Computed values

Compound  Symmetry  System  Functional  Remark  Result
black P  No. 64  point defect H(i), at the defect's most favorable μ limit  r2SCAN+rVV10 with HSE06 band edges  -  formation energy (charge +1, Fermi level at VBM) 1.45 eV; formation energy (charge 0, Fermi level at VBM) 1.72 eV; formation energy (charge -1, Fermi level at VBM) 2.15 eV
AsSe2  No. 5  point defect v(Se), 4c site at fractional coordinates (0.03, 0.28, 0.93), growth optimized for forming this defect  r2SCAN+rVV10 with HSE06 band edges  further charges may be stable; From another starting structure this defect rearranged the whole cell, so a lower form exists, its energies are upper limits, and its levels may be wrong  formation energy (charge +2, Fermi level at VBM) 0.49 eV; formation energy (charge +1, Fermi level at VBM) 0.72 eV; formation energy (charge 0, Fermi level at VBM) 0.64 eV; formation energy (charge -1, Fermi level at VBM) 1.92 eV; formation energy (charge -2, Fermi level at VBM) 3.14 eV